First-principles data

* gas-phase ion-pair formation e⁻ + SbH2(OtBu) → SbH2⁻ + OtBu⁺ (rearranged) + e⁻: ωB97M-V//ωB97X-D3(BJ) (remark: not checked against measurements) thermochemical onset at 0 K 7.20 eV
* amorphous InGaZnO_x (In/Ga/Zn molar ratio 2/3/1), O atom (neighbours Ga at 1.82 Å (which has 4 O), Ga at 1.93 Å (5 O), In at 2.19 Å (5 O), Zn at 2.31 Å (5 O); 2.58 Å from the defect) at an O vacancy (charge +2; the missing O was bonded to 2 In, 1 Ga and 1 Zn; nearest metals In at 2.3 Å, Zn at 2.3 Å, In at 2.9 Å, Ga at 2.9 Å and Ga at 3.4 Å), broadened by 1 eV, energy scale aligned to the experimental peak of ZnO: r²SCAN with half a core hole (remark: such values missed their lab check; a learned potential made the glass) leading-edge position of the O K-edge XAS at σ_abs = 0.25 Mb 532.27 eV, O K-edge XAS centroid (528–548 eV) 539.40 eV, location of the 1st of 2 maxima in the O K-edge absorption cross-section 535.0 eV, position of the 2nd of 2 oxygen K-edge absorption peaks 538.5 eV
* SiH₂Cl adsorbed on the CH₂CHCH₂-precovered Si-terminated NiSi₂(111) surface (5.2 CH₂CHCH₂/nm²), 1.15 nm² of surface per periodic cell: r²SCAN+rVV10//rev-vdW-DF2 (remark: the same calculation in rev-vdW-DF2 missed its lab check on clean surfaces; the surface itself rearranges; the layer has a lower arrangement that the search missed; the search may have missed a lower arrangement of the layer) formation energy (gas-phase references: SiH₄, HCl, H₂) -1.38 eV, change in adsorbate binding energy from the clean surface (positive = weakened, negative = strengthened) 0.26 eV
* In2O3 (Ia-3) with Hf on 1.56% of the In sites (4.8×10²⁰ cm⁻³), periodic array of neutral dopants, site beside 6 O, at the undoped r2SCAN lattice, site symmetry 2, no spin-orbit coupling: LAK on r²SCAN geometries (remark: not checked against measurements; another form is close in energy, and other methods may prefer it) Fermi level relative to the conduction band minimum 0.799 eV
* reaction MoH2Cp2* → MoH2(Cp)* + (Cp)* on Mo(110): RPBE//rev-vdW-DF2 (remark: this method puts whole depositions too far uphill; an adsorbate's ring lies on the surface, and has nearly left its metal) reaction energy at infinite separation of the adsorbed species -0.68 eV
* bare (001)-oriented monoclinic WO₃ surface, ordered monolayer of C6H6O (R-OH → RO* + H*, R = phenyl, H* on a surface anion), grafting density 3.69 molecules/nm², 2 per simulation cell: BEEF-vdW on rev-vdW-DF2 geometries (remark: not checked against measurements; protons moved, so the layer isn't quite the equation's product) energy of reaction per attached molecule starting from the unfunctionalised substrate and the gas (negative if downhill) -0.82 eV
* Au(111) (clean surface), ordered monolayer of the phosphonic acid C6H7O3P (R-PO(OH)2 → RPO3* + H2, R = phenyl), grafting density 3.43 molecules/nm², 1 per simulation cell: BEEF-vdW on rev-vdW-DF2 geometries (remark: this kind of calculation missed its lab check; such changes were mostly too negative; without the herringbone reconstruction) ΔΦ 0.06 eV
* solid Cu(C14H20O2)2 (C14H20O2 has SMILES CC(C)(C)C1=CC=C(C(C)(C)C)C(=O)C1=O), molecular crystal, space group P21/c, 2 formula units per primitive cell: rev-vdW-DF2 mean r(Cu–O) 1.913 Å, nearest C–H distance between neighboring molecules 2.75 Å, nearest O–H distance between neighboring molecules 2.48 Å, min. intermol. H-H dist. 2.22 Å, nearest Cu–C distance between neighboring molecules 3.50 Å
* hydroxylated α-cristobalite SiO₂(101) (single silanols, 4.9 OH/nm²), band of the N-C stretch of CH3 bonded to N (mixed with the torsion of OH bonded to Si; C-C stretch of CH3 bonded to C; the lower in wavenumber of 2 such; one mode per cell) at the reacting site after the step O-H* + Hf(NEtMe)4 → O-Hf(NEtMe)3* + HNEtMe, cell covering 1.6 square nanometres: rev-vdW-DF2 (remark: the product may have lower forms) mean length of the bonds involved in the stretch 1.471 Å
* zinc-blende GaAs [F-43m], Pd on Ga's site, charge -1, spin 1, about C3v symmetry, nucleus: As with 3 Ga at 2.42 to 2.45 Å and 1 Pd at 2.44 Å, 2.44 Å from the atom with the most spin, mean of 3 alike: DD-PBE0 on HSE06 geometries (remark: the ground state is unsure; sensitive to the k-mesh; the isotropic part lacks core polarization) A_iso(⁷⁵As) 123 MHz, axial component T of the As-75 hyperfine tensor (A∥ = a_iso + 2T) 31.3 MHz
* substitutional Sc at a site 0.7 Å below the Ru(101̄0) surface: BEEF-vdW on rescaled rev-vdW-DF2 geometries (remark: the same calculation in rev-vdW-DF2 missed its lab check on pure metals) ΔE_sub (Sc from Sc(s), Ru to Ru(s)) -1.39 eV, solute segregation energy (zero at the corresponding site 4.6 Å deep, negative where this site is more stable) -0.98 eV
* SiO₂ on (11̄00) 4H-SiC, O atom (bonded to 2 Si at 1.64 Å with an angle of 137°; 3.6 Å from the defect's centre; 4.7 Å into the amorphous SiO2 from the other interface) at interstitial C (charge 0; 5.7 Å into the amorphous SiO2 from the interface) in a stack: HSE06 ΔSCF (remark: atoms' shifts narrowly missed their lab check; one small model of the interface) oxygen 1s binding energy minus its average over the interior of the amorphous SiO₂ lacking the defect 0.12 eV